{"formula": "PdCu4", "sg": "P42/m", "xc": "DFT-r2SCAN", "density of states within about 0.4 eV of the Fermi level [states/eV per atom]": 0.299}
{"formula": "B₇N₅P₂", "sg": "R3m", "case": "+0.75% isotropic strain within the (112̄0) plane", "xc": "BEEF-vdW", "density of states within about 0.4 eV of the Fermi level [states/eV per atom]": 0.051}